r2SCAN+rVV10 predicts that orthorhombic C4H5N3 (Cmc21, no. 36) has an average electron effective mass of 2.50 m0.
r2SCAN predicts that monoclinic Li2S5O16 (C2/c, no. 15) has an average electron effective mass of 1.00 m0.
r2SCAN predicts that orthorhombic KNpO3 (Pnma, no. 62) has an average electron effective mass of 3.00 m0.
r2SCAN gives rhombohedral K7CaLu2B15O30 (R32, no. 155) an average electron effective mass of 0.64 m0.
r2SCAN+rVV10 predicts that triclinic CuSe2Br6 (P-1, no. 2) has an average electron effective mass of 2.80 m0.
r2SCAN+rVV10 gives triclinic C11H11F3N2O3S (P-1, no. 2) an average electron effective mass of 12.00 m0.
r2SCAN predicts that rhombohedral MgPtSc2O6 (R-3, no. 148) has an average electron effective mass of 3.20 m0.
r2SCAN+U gives orthorhombic CsBa2CoO4 (Cmcm, no. 63) an average electron effective mass of 36.00 m0.
r2SCAN+rVV10 predicts that Hg2SeO2F2 (P2/c) has an average electron effective mass of 1.60 m0.
r2SCAN+rVV10 predicts that Tl5AsBr8 (F-43m) has an average electron effective mass of 4.60 m0.
r2SCAN predicts that CsScSnF6 (P3) has an average electron effective mass of 1.50 m0.
r2SCAN+U predicts that tetragonal Ce4WO10 (I4/m, no. 87) has an average electron effective mass of 17.00 m0.
r2SCAN+rVV10 gives caledonite Pb5Cu2(CO3)(SO4)3(OH)6 an average electron effective mass of 19.00 m0.
r2SCAN+U gives tetragonal RaEuCuFeO5 (P4mm, no. 99) an average electron effective mass of 14.00 m0.
r2SCAN+rVV10 gives tetragonal tribarium diantimonide (I-42d, no. 122) an average electron effective mass of 0.57 m0.
r2SCAN+U predicts that Fe(VO)2(PO4)2 (P21/c) has an average electron effective mass of 6.70 m0.